According to r2SCAN+U, cubic Mg$_{3}$CoO$_{4}$ (I$\bar{4}$3m, No. 217) (remark: the magnetic order is undecided) has a magnetic moment of 0.38 μB per atom.
At the HSE06 level, tetragonal HfSn$_{2}$O$_{4}$ (P4$_{2}$/mbc, No. 135) shows a magnetic moment of 0.00 μB per atom.
At the r2SCAN level, tetragonal N1 Pb1 Sc2 Y1 (P4/mmm, #123) (remark: the magnetic order is undecided) shows a magnetic moment of 0.05 μB per atom.
According to r2SCAN, rhombohedral Co$_{5}$Al$_{4}$Si$_{6}$ (R$\bar{3}$m, No. 166) has a magnetic moment of 0.00 μB per atom.
At the PBEsol level, hexagonal Nb$_{3}$PtC$_{2}$ (P6$_{3}$/mmc, No. 194) shows a magnetic moment of 0.00 μB per atom.
At the r2SCAN level, tetragonal ScZr$_{2}$Al (P4/mmm, No. 123) shows a magnetic moment of 0.00 μB per atom.
According to r2SCAN, cubic Ti$_{4}$Co$_{7}$Si$_{6}$ (Im$\bar{3}$m, No. 229) has a magnetic moment of 0.00 μB per atom.
According to r2SCAN+rVV10, monoclinic Cs$_{2}$AsSe$_{2}$ (C2/m, No. 12) has a magnetic moment of 0.00 μB per atom.